Calculated properties

crystal & symmetry & system & functional & remark & result & experiment \\
\hline
CS14 & R-3m, No. 166 & at 0.5 GPa & TM & - & electron effective mass 0.61 m₀ & - \\
MgNiAgIn & P-42m & - & DFT-r2SCAN & - & DOS within ~0.4 eV of E_F 0.382 states/eV per atom & - \\
Sc4Ga3Ge & Pmm2, No. 25 & - & MACE-MPA-0 (machine-learned potential) & - & atomic volume 20 Å³ per atom & - \\
AgBGeS4 & I-4, No. 82 & - & MS0 & - & electron effective mass 0.43 m₀ & - \\
Hf3Pt2NiSi3 & Imm2, No. 44 & - & PET-OMat-S (machine-learned potential) & without LO-TO splitting & maximum zone-center phonon frequency (no LO-TO splitting) 320 cm^-1 & - \\
Ta3Cr5 & Cmmm, No. 65 & +3% uniaxial strain along [010], other dimensions held & DFT-r2SCAN & - & mean nearest-neighbour distance 2.600 Å; shortest Cr nearest-neighbour distance 2.575 Å; longest Cr bond length in the first coordination shell 3.143 Å & - \\
C9H9ClO3 & P2_1, No. 4 & - & r²SCAN+D3(BJ) & without LO-TO splitting & maximum zone-center phonon frequency (no LO-TO splitting) 3218 cm^-1 & - \\
B8 beryllium selenide & - & at 4 GPa & DFT-HSE06 & - & electron effective mass 0.38 m₀ & - \\
SrFeBi2O6 & R3, No. 146 & spins parallel & DFT-HSE06 & - & calculated energy gap 0.4 eV & - \\
Ti3Si & Fm-3m, No. 225 & - & r²SCAN+SOC & - & magnetic moment per atom 0.4 μ_B/atom & - \\
HgGaBr4 & P-1, No. 2 & - & PET-OMAD-S+D3(BJ) (machine-learned potential) & - & VRH shear modulus G 7.90 GPa; Young's modulus (Voigt–Reuss–Hill average) 20.17 GPa; Poisson's ratio from the Hill-averaged bulk and shear moduli 0.277 & - \\
Ni3Al & Cmmm & - & HSE03 & - & calculated energy gap 0.0 eV & Ni3Al (Cu3Au type, Pm-3m): band gap 0 eV (a metal, no gap) \\
FeRu7 & Fm-3m, No. 225 & - & DFT-PBEsol & - & ρ 12.13 g/cc; mean nearest-neighbour distance 2.643 Å; cell length a 7.477 Å; mean distance d_avg of the 12 nearest atoms from the Ru site 2.643 Å & - \\
Li2HgSiS3Se & Cm & - & BEEF-vdW & - & atomic volume 22 Å³ per atom & - \\
Hf6NiBi2 & P-62m, No. 189 & - & DFT-HSE06 & - & atomic volume 21 Å³ per atom & - \\
HfSnSSe3 & - & 2D slab & DFT-PBEsol & doubtful & workfunction 5.9 eV & - \\
W2O5 (tungsten pentoxide) & C2/c, No. 15 & -3% biaxial strain in the (001) plane & MGGAC & - & calculated energy gap 0.0 eV & - \\
Mn6GaGe & P4/mmm, No. 123 & +2% biaxial strain in the (100) plane & DFT-r2SCAN & - & DOS within ~0.2 eV of E_F 0.744 states/eV per atom; spin polarisation in the vicinity of the Fermi level -5.85 %; max. atomic spin moment m_s 3.901 μB; ΔE vs. the undeformed cell 4.265 meV per atom; direction-averaged in-plane stress σ_ip (positive for tension) 2.257 GPa & - \\
VGaF3 & Pm-3m, No. 221 & -2% biaxial strain in the (001) plane & DFT-PBEsol & - & atomic volume 13 Å³ per atom & - \\
Ag2CoSnS4 & I-4 & +1% biaxial strain in the (001) plane, other dimensions held & r²SCAN+rVV10 & - & magnetic moment per atom 0.0 μ_B/atom & - \\
CrPt4 & P-1 & - & MACE-MPA-0 (machine-learned potential) & - & VRH shear modulus G 84.19 GPa; Young's modulus (Voigt–Reuss–Hill average) 224.9 GPa; Poisson's ratio from the Hill-averaged bulk and shear moduli 0.336; polycrystalline longitudinal elastic wave velocity v_l 4.319 km/s; transverse sound velocity v_t of the polycrystalline aggregate 2.148 km/s; elastic Debye temperature θ_D 290.0 K & - \\
Hf2CrZn & P4/mmm, No. 123 & - & DFT-HSE06 & - & atomic volume 18 Å³ per atom & - \\
TiRh7 & Fm-3m, No. 225 & +2% biaxial strain in the (110) plane & WC & doubtful: the k-mesh, or the interpolation on it, may be too coarse & DOS within ~0.2 eV of E_F 0.955 states/eV per atom & - \\
MnFe3 & R-3m, No. 166 & +2.4% uniaxial strain along [0001] & DFT (LDA) & - & calculated energy gap 0.0 eV & - \\
ZnIn2GeO6 & R3 & - & G0W0+BSE & - & refractive index n at 589 nm with electron-hole interaction 2.107 & - \\
MnTiF6 (manganese hexafluorotitanate) & P-1, No. 2 & - & HSEsol & - & calculated energy gap 3.8 eV & - \\
HfZrO4 & Cmmm & - & DFT-r2SCAN & - & elastic Debye temperature θ_D 541.8 K & - \\
NbCo2B4 & Immm, No. 71 & - & DFT-r2SCAN & - & elastic Debye temperature θ_D 876.5 K & - \\
MgAgInTe3 & Cm, No. 8 & on the lattice of MgAgGaTe3 & PBEsol+D3 & - & calculated energy gap 0.5 eV & - \\
InAl3AsPSb2 & I2_12_12_1, No. 24 & - & GW (G0W0 from r²SCAN) & - & calculated energy gap 1.8 eV & - \\
PbTiAs2O8 & C2/m, No. 12 & - & MACE-MPA-0 (machine-learned potential) & without LO-TO splitting & maximum zone-center phonon frequency (no LO-TO splitting) 881 cm^-1 & - \\
V3WCN2 & Imm2 & +2.4% biaxial strain in the (010) plane & DFT-r2SCAN & - & cell length a 4.199 Å; lattice parameter b 4.109 Å; length of lattice vector c 8.406 Å; ρ 8.625 g/cc; mean nearest-neighbour distance 2.049 Å; shortest N nearest-neighbour distance 2.055 Å & - \\